The point defect Se_S in magnesium indium sulfide (MgIn2S4) [I41/amd] (site fraction 1/16) was studied in hybrid DFT (HSE06), where its theoretical widest gap near the Fermi level equals 2.580 eV and its theoretical gap between filled and empty levels equals 2.580 eV.

Within EAM (force field), the (11-20) surface of TiCu [P-6m2] (4.1 Å film) is found to have a surface energy of 1.7 J/m².

WTeMo2O12 [Cm] was studied in DFT (PBEsol), where its volume equals 14 Å³ per atom.

Within DFT (r2SCAN), ScSnGeSbSe5 [P3m1] is found to have a mean electron effective mass of 0.61 electron masses.